an estimate of the branch point (r²SCAN+rVV10) gives BaCdSbF (P4/nmm, tetragonal) an EBP − E_VBM of -0.36 eV. an estimate of the branch point (r²SCAN) predicts that chalcopyrite zinc germanium arsenide (I-42d, tetragonal) has an EBP − E_VBM of -0.04 eV.